Simulation summary

trigonal NScSnTi in No. 164, neutral tin on the titanium site (Sn_Ti), 32-atom cell, from the pure elements by DFT-r2SCAN => formation energy 5.0 eV
PtPbBi6I12 in R-3, Cl substituting for I (2-fold site), 1 in 24 by HSE06+D3(BJ) => calculated max. energy gap near EF 1.774 eV, calculated HOMO-LUMO gap 1.774 eV
monoclinic Br4Cl2ReTl2 in No. 12, (001) face, 11.8 Å film by DFT-HSE06 (remark: not the ground state) => net magnetic moment μ 0.3 μB per atom
3R-cuprous aluminate, copper-site antimony (Sb_Cu), 1 in 13 by r2SCAN+D3(BJ) => total spin moment per cell 2 μ_B, max. atomic spin moment ms 0.191 μ_B
Mg8Pd19AuP8 in I4/mmm by optPBE-vdW => electronic density of states near the Fermi level (within about 0.4 eV) 0.234 states/eV per atom
monoclinic Ag2S8TiY2Zr in No. 12 by WC (remark: doubtful: it includes the strain energy of another functional's geometry) => ΔH_mix relative to YAgZrS4 (Imma) and YAgTiS4 (Imma) 3.515 meV atom⁻¹
tetragonal In3MgY4 in No. 139, (100) face, 5.2 Å film by DFT-r2SCAN => electronic density of states near the Fermi level (within about 0.2 eV) 1.278 states/eV per atom
RhAsS in P213, (110) surface, 4.1 Å film by HSEsol => calculated lowest direct band-gap energy E_dir 0.629 eV
monoclinic CSi4Sn in No. 8 by TM => electronic density of states near the Fermi level (within about 0.4 eV) 0.132 states/eV per atom
monoclinic Al3As2InP2 in No. 8, (010) face, 8.0 Å film by DFT-HSE06 => calculated lowest direct band-gap energy E_dir 2.265 eV
w-BN in P63mc, F substituting for N, 1 in 36 by DFT-HSE06 => calculated max. energy gap near EF 3.481 eV, calculated HOMO-LUMO gap 2.288 eV; vs lab value: undoped BN (phase not stated): band gap 5.8 eV (298 K)
Heusler Co2GaV by BEEF-vdW => electronic density of states near the Fermi level (within about 0.4 eV) 0.625 states/eV per atom, spin polarisation of the electronic states near the Fermi level 55.67 %, max. atomic spin moment ms 0.919 μ_B